{"formula": "H interstitial in amorphous In-Ga-Mg-O (In:Ga:Mg = 1:1:1)", "case": "154-atom sample no. 4", "xc": "HISS + transition-state theory with r2SCAN prefactors", "remark": "a learned potential made the glass; the activation energy is too high, to judge by measurements on In-Ga-Zn oxides", "log10 of the defect diffusion coefficient in cm²/s at 100 °C, with the Fermi level at the CBM and trapping at charge -1": -20.6, "log10 of the defect diffusion coefficient in cm²/s at 200 °C, with the Fermi level at the CBM and trapping at charge -1": -16.5, "log10 of the defect diffusion coefficient in cm²/s at 300 °C, with the Fermi level at the CBM and trapping at charge -1": -13.8, "log10 of the defect diffusion coefficient in cm²/s at 400 °C, with the Fermi level at the CBM and trapping at charge -1": -11.8}
{"formula": "V_O defect in the interface region of a-HfO2 on a-In3GaZn2O8", "case": "2.0 Å into the amorphous In3GaZn2O8 from interface 2, total charge 0, reaction: the O vacancy + H2 → 2 H on its cations", "xc": "RPBE", "remark": "one path at one site in one model; only one step of a longer route, starting from an intermediate; not checked against measurements", "ETS − EIS [eV]": 0.76, "Ea,rev [eV]": 0.66, "reaction energy ΔEr (EFS − EIS) [eV]": 0.11}
{"formula": "Br-substituted SnO2 (P42/mnm, 1.04% of the O sublattice, dopant concentration 5.7×10²⁰ cm⁻³)", "case": "periodic array of neutral dopants, at the undoped r2SCAN lattice, site symmetry mm2", "xc": "DFT-r2SCAN", "remark": "not checked against measurements; another form is close in energy, and other methods may prefer it", "Δc/c upon cell relaxation [%]": 0.373, "relative linear expansion perpendicular to c expected on cell optimization [%]": 0.482, "Δa/a per unit doping concentration [Å³]": 7.75, "calculated bandgap shift caused solely by the dopants' lattice strain [eV]": -0.152}
{"formula": "a single O adatom on monolayer 1T-HfS2", "xc": "r2SCAN+rVV10", "remark": "the adatom is metastable, as it's lower once it enters or rearranges the surface", "shortest distance to an S atom at the most stable adsorption site [angstrom]": 1.71, "Δz from the clean surface's topmost atom, at the most stable binding site [angstrom]": -0.26, "Bader charge at the preferred adsorption site [e]": -1.21, "size of the adatom's Hirshfeld spin moment at its lowest-energy binding site [Bohr magnetons]": 0.00}
{"formula": "W at the coincidence-lattice interface between Cu(111) and Si-terminated 3C-SiC(111)", "case": "one solute atom per 0.72 nm², matched at 13:9 surface cells, rotated by 13.9°, SiC strained by -1.4% and -1.4%", "xc": "DFT-PBEsol", "remark": "the same calculation in r2SCAN missed its lab check; an idealized interface, with no sites tried inside the SiC; the conductor would break within itself first; includes a transfer of charge that parted faces wouldn't have", "Rice-Wang change in cleavage work per impurity atom (negative when embrittling), impurity left on the SiC side of the cleaved interface [eV]": 1.58}
{"formula": "Nb4N3", "sg": "I4/mmm", "case": "B migration by the interstitial mechanism, on the way B takes a site of N and pushes that atom out, in the slowest direction, along [001]", "xc": "PBEsol + harmonic transition-state theory on rescaled r2SCAN geometries and vibrations", "remark": "not checked against measurements; a lower path may have been missed", "common logarithm of the diffusion constant in m² s⁻¹ at 100 °C": -71.1, "common logarithm of the diffusion constant in m² s⁻¹ at 400 °C": -41.5, "common logarithm of the diffusion constant in m² s⁻¹ at 800 °C": -27.7, "apparent activation energy of the diffusion coefficient at 400 °C [eV]": 4.92, "log10 D0 (D0 in m²/s, T = 400 °C)": -4.6}
{"formula": "amorphous ternary oxide containing gallium and zinc in a mole ratio of 1 to 5", "case": "H atom (neighbours Zn at 1.57 Å (which has 3 O), Zn at 1.67 Å (3 O); nearest O at 2.54 and 2.67 Å) at interstitial H (charge -1; as H on metal; nearest metals Zn at 1.6 Å, Zn at 1.7 Å, Zn at 2.8 Å, Zn at 3.1 Å and Zn at 3.2 Å)", "xc": "HSE06 on r2SCAN geometries", "remark": "such values missed their lab check, which had only other elements; a learned potential made the glass; usually not the lowest form at this charge; includes a lasting rearrangement of the glass", "²H quadrupole coupling C_Q (eQV_zz/h) [MHz]": 0.089, "electric field gradient asymmetry parameter": 0.28}
{"formula": "amorphous ternary oxide containing gallium and zinc in a mole ratio of 1 to 1", "case": "O atom (bonded to 2 Ga and 1 Zn; 3.51 Å from the defect) at an O vacancy with one H 2.8 Å away (charge -1; as H on metal; the missing O was bonded to 2 Ga and 1 Zn; the metals nearest to the vacant site are Ga at 1.5 Å, Zn at 1.9 Å, Ga at 2.1 Å, Zn at 3.3 Å and Ga at 3.4 Å)", "xc": "LAK on r2SCAN geometries", "remark": "such values missed their lab check; a learned potential made the glass; metals trap two of the electrons", "¹⁷O quadrupolar coupling constant C_Q [MHz]": 4.74}
{"formula": "Hf(NH2)CpCl adsorbed on Hf/N-terminated HfN(100)", "xc": "rev-vdW-DF2", "shortest interfacial Hf–N bond, adsorbate Hf to surface N [angstrom]": 2.24, "shortest Hf-Hf bond length at the adsorbate/surface interface [angstrom]": 3.12, "shortest interfacial Cl–Hf bond, adsorbate Cl to surface Hf [angstrom]": 2.60, "shortest interfacial N–Hf bond, adsorbate N to surface Hf [angstrom]": 2.22, "r_max(Hf–C), adsorbate-internal bonds [angstrom]": 2.51, "maximum C-C bond length within the adsorbate [angstrom]": 1.44}
{"formula": "amorphous ternary oxide containing indium and gallium in a mole ratio of 2 to 1", "case": "H atom (neighbours In at 1.79 Å (which has 4 O), In at 2.27 Å (6 O); nearest O at 2.51 and 2.53 Å) at interstitial H (charge -1; as H on metal; nearest metals In at 1.8 Å, In at 2.3 Å, Ga at 2.5 Å, In at 3.2 Å and Ga at 3.5 Å)", "xc": "HSE06 on r2SCAN geometries", "remark": "such values missed their lab check, which had only other elements; a learned potential made the glass; usually not the lowest form at this charge", "²H quadrupole coupling C_Q (eQV_zz/h) [MHz]": 0.046, "electric field gradient asymmetry parameter": 0.33}
{"formula": "Cl-covered Si(100)-p(2×1) with all dimers doubly occupied (one Cl per dimer Si)", "case": "C atom (in CH3; bonded to 3 H, and to Si of the surface) of reacted ZnMe2 (split into CH3ClZn (with Cl from the slab, with no bond to the surface) and CH3 (on Si)), coverage 0.85 per nm²", "xc": "r2SCAN on r2SCAN+rVV10 geometries", "remark": "other products may be lower", "Bader charge on C in the ground state [e]": -0.75, "C Bader charge (core-hole state, incl. hole charge) [e]": -1.44, "core-hole-induced increase in the adsorbate's Bader electron count (overestimates CT)": 0.32}
{"formula": "the aqueous equilibrium [FeCl2(H2O)4] ⇌ [FeCl2(OH)(H2O)2]⁻ + H2O + H⁺", "xc": "ωB97M-V/C-PCM//B3LYP-D4 with no outer waters and a literature proton hydration energy", "remark": "the same calculation in ωB97M-V/SMD missed its lab check", "acidity constant pK_a at 25 °C": 7.1}
{"formula": "corundum (Al2O3)", "case": "complex formed by Si incorporated on the Al sublattice and H at an interstitial site (Si_{Al}–H_{i}), net spin 1 μB at charge +1 and 0 μB at charge 0, in a metastable form at charge +1", "xc": "HISS", "remark": "one charge is never the lowest (negative U); this method missed its lab check", "(0/+) CTL above the VBM [eV]": 4.67, "(0/+) CTL below the CBM [eV]": 4.78}
{"formula": "amorphous oxide with a metal composition of In:Ga:Zn = 3:1:1", "case": "O atom (bonded to 3 In; 3.94 Å from the defect) at interstitial H (charge +1; as a hydroxyl; nearest metals In at 2.4 Å, Zn at 2.5 Å, Zn at 2.6 Å, In at 2.6 Å and In at 2.6 Å)", "xc": "DFT-r2SCAN", "remark": "not checked against measurements; a learned potential made the glass; without the cell's charged background, about 0.2 eV higher per unit of positive charge; with the core hole its sign may differ", "initial-state O 1s core-level shift (CLS) from the mean O binding energy in the defect-free film [eV]": -0.28, "O 1s BE shift (initial state only, same atom, defective minus pristine) [eV]": 0.06}
{"formula": "Ti2AlC", "sg": "P63/mmc", "case": "Rh incorporated on the C sublattice (Rh_{C})", "xc": "RPBE on r2SCAN geometries", "remark": "not checked against measurements", "dissolution energy of Rh with bulk Rh and diamond as reference states [eV]": 4.53}
{"formula": "amorphous oxide with a metal composition of In:Ga:Zn = 1:2:1", "case": "Ga atom (neighbours O at 1.86, 1.89, 1.98 and 2.07 Å; H at 1.65 Å; nearest metal Zn at 3.01 Å; 1.65 Å from the defect) at an O vacancy with one H 3.3 Å away (charge -1; as H on metal; the missing O was bonded to 2 Ga and 1 Zn; the metals nearest to the vacant site are In at 1.5 Å, Ga at 1.8 Å, Zn at 2.1 Å, In at 3.2 Å and Ga at 3.3 Å)", "xc": "HSE06 on r2SCAN geometries", "remark": "such values missed their lab check; a learned potential made the glass; metals trap two of the electrons, and in HSE06 such forms are almost never as stable as charge +1", "⁷¹Ga C_Q [MHz]": -20.0, "electric field gradient asymmetry parameter": 0.63}
{"formula": "third transition state in the aqueous cleavage of the Si-O bond of Si(C(CH3)3)(OH)2-OSiH3 (a cluster model of a low-k film or a silane's monolayer) by H3PO4", "case": "3 further explicit waters, etchant at 1 mol/L, associative path; at this point: H transfer", "xc": "B3LYP-D4/C-PCM", "d(Si–O) for the bond to the leaving group [angstrom]": 1.947, "imaginary frequency magnitude [1/cm]": 777}
{"formula": "Ag", "sg": "Fm-3m", "case": "in tension along [211], other stresses relaxed", "xc": "DFT-PBEsol", "remark": "not checked against measurements; in r2SCAN an instability sets in before the peak", "critical engineering strain εc at peak tensile stress [%]": 17.5}
{"formula": "one Fe interstitial in organosilicate glass (SiCOH) with one CH3 per Si", "case": "charge -1, Fermi level at mid-gap, mean over cells' lowest sites", "xc": "PBEsol on r2SCAN geometries", "remark": "not checked against measurements; the glass is a bond-switching model", "solution energy with respect to elemental bulk Fe [eV]": 5.96, "dissolution energy with respect to a free Fe atom [eV]": 0.30}
{"formula": "polar orthorhombic (Pca21) Hf0.5Zr0.5O2 with Mg on 6.25% of the cation sites and compensating vacancies on 3.12% of the O sites", "case": "clamped to the polar phase's (111) plane at -2% biaxial strain, in its own lowest orientation, one quasi-random Hf15Zr15Mg2O62 cell", "xc": "DFT-PBEsol", "remark": "not checked against measurements", "pseudocubic lattice parameter, shortest axis [angstrom]": 5.016, "second-longest pseudocubic lattice parameter [angstrom]": 5.033, "pseudocubic long-axis length [angstrom]": 5.182}
{"formula": "F adsorbed on Si-terminated IrSi(011)", "case": "axes b < a < c, 1.3 F atoms/nm², most stable site", "xc": "rev-vdW-DF2", "maximum atomic displacement d_max in the host [angstrom]": 0.19, "host-lattice strain energy [eV]": 0.15}
{"formula": "Ge", "case": "Cu substitutional (Cu_{Ge}), at the measured lattice, charge 0, spin 1/2, about Cs symmetry, nucleus: Ge with 4 Ge at 2.45 to 2.48 Å, 3.95 Å from the atom with the most spin, mean of 2 alike", "xc": "r2SCAN on HSE06 geometries", "remark": "probably depends on the cell's size; sensitive to the k-mesh", "integrated spin magnetization in the atom's Voronoi volume [electrons]": 0.015}
{"formula": "amorphous In-Zn oxide (In:Zn = 2:1)", "case": "O atom (bonded to 1 In and 3 Zn; 2.87 Å from the defect) at interstitial H (charge -1; as a hydroxyl; nearest metals Zn at 2.5 Å, Zn at 2.6 Å, Zn at 2.6 Å, In at 2.7 Å and In at 2.8 Å)", "xc": "DFT-r2SCAN", "remark": "such values missed their lab check; a learned potential made the glass; it may ionize in a larger cell; metals trap two of the electrons, and in HSE06 such forms are almost never as stable as charge +1", "¹⁷O quadrupolar coupling constant C_Q [MHz]": -2.19, "electric field gradient asymmetry parameter": 0.48}
{"formula": "β-SiC", "case": "complex formed by H at an interstitial site and H at an interstitial site (H_{i}–H_{i}), 3C polytype, charge 0, Cs symmetry, local vibrational mode: the 3rd highest of 5, a bend or wag of H across its bond to Si", "xc": "DFT-r2SCAN", "isotope shift of the harmonic frequency on replacing both H atoms of the defect with D [1/cm]": -360.3, "ratio of harmonic wavenumbers before and after replacing both H atoms in the defect with deuterium": 1.346}